r²SCAN gives the Mg_Si–C_i center in 4H-SiC (4H polytype, charge +1, Cs symmetry, local vibrational mode: the highest of 8, shared by the defect's Mg and C) a fraction of the mode's kinetic energy localized on the defect's C atom of 0.45, a fractional contribution to the mode kinetic energy from one C neighbor 1.52 Å from the defect's C of 0.26, a fraction of the mode's kinetic energy on a C atom 1.89 Å from the defect's Mg atom of 0.10, a fraction of the mode's kinetic energy localized on the defect's Mg atom of 0.10 and a polar angle θ of the displacement relative to c (defect C) of 1 deg. r²SCAN predicts that the Sc_Ga–N_i center in GaN (charge -1, C1 symmetry, local vibrational mode: the 3rd highest of 5) (remark: the structure may be metastable in r2SCAN; may lie within the host's longitudinal optical band) has a fraction of the mode's kinetic energy on one N atom 1.45 Å from the defect N atom of 0.53, a fraction of the mode's kinetic energy localized on the defect's N atom of 0.12 and a fraction of the mode's kinetic energy on a nearby N atom of 0.11. r²SCAN predicts that Be on Al's site next to a vacancy of As in zinc-blende AlAs [F-43m] (charge +2, C3v symmetry, local vibrational mode: the 2nd highest of 2 found about its light atoms, in a phonon gap) has a fraction of the mode's kinetic energy localized on the defect's Be atom of 0.80 and an angle between ⟨111⟩ and the displacement of the defect Be atom of 0 deg. r²SCAN predicts that N on O's site next to Sc on Zr's site in monoclinic ZrO2 [P21/c] (charge +4, at a 3-fold site of O, C1 symmetry, local vibrational mode: the 2nd highest of 2) (remark: the structure may be metastable in r2SCAN) has a fraction of the mode's kinetic energy localized on the defect's N atom of 0.63, a mode kinetic energy fraction on O at 1.40 Å from the defect N atom (higher value of 2 such neighbors) of 0.17, a mode kinetic energy fraction on O at 1.40 Å from the defect N atom (lower value of 2 such neighbors) of 0.08 and a normalized kinetic energy distribution (KED) weight in the mode for a neighboring O atom 1.50 Å away from the defect's N of 0.04. r²SCAN predicts that the C_O–N_O center in beta-Ga2O3 [C2/m, #12] (charge +1, at a 3-fold site of O, C1 symmetry, local vibrational mode: the highest of 2, mainly a stretch of N-C) has a fraction of the mode's kinetic energy localized on the defect's C atom of 0.55 and a fraction of the mode's kinetic energy localized on the defect's N atom of 0.44. r²SCAN predicts that Be on In's site next to P on In's site in zinc-blende InP [F-43m] (charge +1, Cs symmetry, local vibrational mode: the 2nd highest of 14 found about its light atoms) (remark: further local modes may be missing; the cell may be too small) has a fraction of the mode's kinetic energy localized on the defect's Be atom of 0.80, a higher of the kinetic energy distribution (KED) fractions for the 2 phosphorus atoms 2.22 Å from the defect's beryllium of 0.06, a squared amplitude of the normalised mass-weighted eigenvector on a P atom 2.22 Å from the defect Be, smaller of 2 such values of 0.06, a fraction of the mode's kinetic energy on a P atom 2.29 Å from the defect's Be atom of 0.05 and an angle between ⟨100⟩ and the displacement of the defect Be atom of 18 deg. r²SCAN predicts that the O_i–O_i center in A-type La2O3 (charge -2, at a 6-fold site of O, C1 symmetry, local vibrational mode: the highest of 6, mainly a stretch of O-O) has a fraction of the mode's kinetic energy on one O atom 1.46 Å from the defect O atom of 0.51, a mode kinetic energy fraction on the defect O closest to O of 0.49 and an angle of the motion from the c axis (for the defect's O nearest to O) of 55 degrees. r²SCAN predicts that a N_O center in cubic Y2O3 [Ia-3, #206] (charge +2, C1 symmetry, local vibrational mode: the only one, mainly a stretch of O-N) has a fraction of the mode's kinetic energy localized on the defect's N atom of 0.55, a normalized kinetic energy distribution (KED) weight in the mode for a neighboring O atom 1.39 Å away from the defect's N of 0.45 and an angle between ⟨110⟩ and the displacement of the defect N atom of 7 deg. r²SCAN gives the N_O–Li_i center in ZnO (charge 0, Cs symmetry, local vibrational mode: the 4th highest of 6) (remark: may lie within the host's longitudinal optical band) a fraction of the mode's kinetic energy localized on the defect's Li atom of 0.36, a mode kinetic energy fraction on O at 1.91 Å from the defect Li atom (higher value of 2 such neighbors) of 0.13, a mode kinetic energy fraction on O at 1.91 Å from the defect Li atom (lower value of 2 such neighbors) of 0.12, a fraction of the mode's kinetic energy localized on the defect's N atom of 0.04 and a polar angle θ of the displacement relative to c (defect Li) of 89 deg. r²SCAN predicts that the N_Te–V_Te center in ZnTe (charge +1, Cs symmetry, local vibrational mode: the 2nd highest of 6 found about its light atoms) (remark: the structure may be metastable in r2SCAN; further local modes may be missing) has a fraction of the mode's kinetic energy localized on the defect's N atom of 0.92, a higher of the kinetic energy distribution (KED) fractions for the 2 zinc atoms 1.99 Å from the defect's nitrogen of 0.04, a squared amplitude of the normalised mass-weighted eigenvector on a Zn atom 1.99 Å from the defect N, smaller of 2 such values of 0.04 and an angle between ⟨110⟩ and the displacement of the defect N atom of 0 deg. r²SCAN gives the La_Zr–N_O center in ordered Hf0.5Zr0.5O2 [Pc, #7] (polar orthorhombic phase, Hf and Zr in alternate (001) planes, charge +2, at a 3-fold site of O, C1 symmetry, local vibrational mode: the only one) a fraction of the mode's kinetic energy localized on the defect's N atom of 0.65, a mode kinetic energy fraction on O at 1.47 Å from the defect N atom (higher value of 2 such neighbors) of 0.19 and a mode kinetic energy fraction on O at 1.47 Å from the defect N atom (lower value of 2 such neighbors) of 0.14. r²SCAN predicts that the B_Mg–Ga_Mg center in MgO (charge 0, Cs symmetry, local vibrational mode: the 2nd highest of 3) has a fraction of the mode's kinetic energy localized on the defect's B atom of 0.54, a mode kinetic energy fraction on O at 1.38 Å from the defect B atom (higher value of 2 such neighbors) of 0.20, a mode kinetic energy fraction on O at 1.38 Å from the defect B atom (lower value of 2 such neighbors) of 0.20 and an angle between ⟨110⟩ and the displacement of the defect B atom of 5 deg. r²SCAN gives B on Si's site next to P on Si's site in HfSiO4 [I41/amd] (charge 0, Cs symmetry, local vibrational mode: the 3rd highest of 6, in a phonon gap) a fraction of the mode's kinetic energy localized on the defect's B atom of 0.78, a normalized kinetic energy distribution (KED) weight in the mode for a neighboring O atom 1.51 Å away from the defect's B of 0.02 and a polar angle θ of the displacement relative to c (defect B) of 10 deg. r²SCAN gives the Si_In–Zn_In center in bixbyite In2O3 [Ia-3, #206] (charge 0, C1 symmetry, local vibrational mode: the highest of 4 found about its light atoms, mainly a stretch of O-Si) (remark: the structure may be metastable in r2SCAN) a fraction of the mode's kinetic energy localized on the defect's Si atom of 0.47, a normalized kinetic energy distribution (KED) weight in the mode for a neighboring O atom 1.66 Å away from the defect's Si of 0.41, a normalized kinetic energy distribution (KED) weight in the mode for a neighboring O atom 1.69 Å away from the defect's Si of 0.04, a normalized kinetic energy distribution (KED) weight in the mode for a neighboring O atom 1.70 Å away from the defect's Si of 0.03 and an angle between ⟨111⟩ and the displacement of the defect Si atom of 12 deg.